Computed values

Mo3S3Br (R-3, #148), (10-11) slab | RPBE (remark: on (10−11), O next to Mo, H to S) | dissociative adsorption barrier of gas-phase H2O (RPBE): 0.53 eV | DFT-RPBE H2O dissociation barrier relative to the adsorbed molecule: 1.04 eV | H2O dissociation TS energy (RPBE): 0.53 eV | final-state energy EFS for H2O dissociation (adjacent fragments, RPBE): 0.43 eV
TaW2Pt (P4/nmm), (001) surface | RPBE (remark: on (001), next to Pt) | dissociative adsorption barrier of gas-phase H2O (RPBE): 0.60 eV | DFT-RPBE H2O dissociation barrier relative to the adsorbed molecule: 0.78 eV | H2O dissociation TS energy (RPBE): 0.60 eV | final-state energy EFS for H2O dissociation (adjacent fragments, RPBE): -0.13 eV
Cu15Pt8Li (Fmmm, #69), (113) slab | RPBE (remark: on the LiPt4Cu7 side of (113), O next to Cu and Li, H to Pt) | dissociative adsorption barrier of gas-phase H2O (RPBE): 0.44 eV | DFT-RPBE H2O dissociation barrier relative to the adsorbed molecule: 0.80 eV | H2O dissociation TS energy (RPBE): 0.44 eV
FeB (Cmcm), (111) surface | RPBE (remark: on (111), O next to Fe, H to B and Fe) | dissociative adsorption barrier of gas-phase H2O (RPBE): 0.95 eV | H2O dissociation TS energy (RPBE): 0.95 eV | final-state energy EFS for H2O dissociation (adjacent fragments, RPBE): 0.39 eV
In3Ni (P4_2/mnm, #136), (101) slab | RPBE (remark: on (101), O next to In, H to Ni) | dissociative adsorption barrier of gas-phase H2O (RPBE): 0.78 eV | H2O dissociation TS energy (RPBE): 0.78 eV | final-state energy EFS for H2O dissociation (adjacent fragments, RPBE): 0.22 eV